amorphous InGaZnO4, O atom (neighbours In at 2.13 Å (which has 5 O), Ga at 2.17 Å (5 O), In at 2.21 Å (5 O), In at 2.25 Å (6 O); 2.35 Å from the defect) at an O vacancy (charge +2; the missing O was bonded to 3 In and 1 Zn; nearest metals In at 2.2 Å, In at 2.4 Å, Zn at 2.5 Å, In at 2.5 Å and Zn at 3.1 Å) | r2SCAN ΔSCF (remark: not checked against measurements; a learned potential made the glass; without the cell's charged background, about 0.2 eV higher per unit of positive charge) | core-level O 1s binding-energy shift (relative to its element's mean in the defect-free film) 0.32 eV